formula  symmetry  case  method  result
TiAu2  I4/mmm  (101) surface, 6.3 Å film  r²SCAN+D3(BJ)-ATM  density of states within about 0.2 eV of the Fermi level 0.722 states/eV per atom; spin polarisation near the Fermi level 27.41 %; largest spin moment on one atom 0.832 μB
(001)-oriented Ge<sub>6</sub>Nb<sub>2</sub>Ti surface  C222  20.3 Å film  r²SCAN  work function 4.17 eV
Ag<sub>2</sub>SrZn<sub>2</sub>  P4/nmm  -  optB88-vdW  density of states within about 0.2 eV of the Fermi level 0.490 states/eV per atom
Cs2MgPb  Cmcm  neutral Cs vacancy, 32-atom cell, from the pure elements  PBEsol  formation energy 1.16 eV